DFT results

Task: estimate the r2SCAN result for Li4Hg3Bi (I4/mmm).
Answer: 5d orbital population per Hg atom (occupied states) 10, band center ε_5d − E_F of occupied Hg states -7.54 eV, 6s orbital population per Bi atom (occupied states) 1.8, band center ε_6s − E_F of occupied Bi states -10.87 eV, 6p orbital population per Bi atom (occupied states) 4.5 and band center ε_6p − E_F of occupied Bi states -2.23 eV

Task: estimate the r2SCAN+rVV10 result for Cs3AuS2 (R-3c, No. 167).
Answer: 5p orbital population per Cs atom (occupied states) 6.0, occupied Cs 5p band centre relative to the VBM -8.53 eV, 5d orbital population per Au atom (occupied states) 9.6, occupied Au 5d band centre relative to the VBM -3.25 eV, 3p orbital population per S atom (occupied states) 5.2 and occupied S 3p band centre relative to the VBM -1.36 eV